Simulation summary

When Mg$_3$HgO$_2$S$_2$ in C2 is calculated with TPSS (remark: doubtful: it includes the strain energy of another functional's geometry), the energy of mixing from Hg2OS and Mg2OS in the I-42d structure is -21.38 meV/atom.